Simulation summary

## rutile SnO2, Al substitutional on Sn
DD-RSH-CAM results
remark: this charge state isn't settled
distance from the Al atom to its nearest neighbour, O (charge +3): 1.74 Å
displacement of the Al atom from the lattice site (charge +3): 0.60 Å

## rhombohedral BaTiO3 (#160), Al at an interstitial site
r²SCAN results
distance from the Al atom to its nearest neighbour, O (charge +3): 1.78 Å
distance from the Al atom to its nearest neighbour, O (charge +2): 1.79 Å

## ordered Hf0.5Zr0.5O2 (#2), Al substitutional on Hf, an ordered alloy
DD-RSH-CAM results
distance from the Al atom to its nearest neighbour, O (charge +1): 1.80 Å
displacement of the Al atom from the lattice site (charge +1): 0.47 Å
distance from the Al atom to its nearest neighbour, O (charge -1): 1.85 Å
displacement of the Al atom from the lattice site (charge -1): 0.25 Å

## beta-Ga2O3 (C2/m), interstitial Al
HSE results
remark: this charge state isn't settled
distance from the Al atom to its nearest neighbour, O (charge +3): 1.79 Å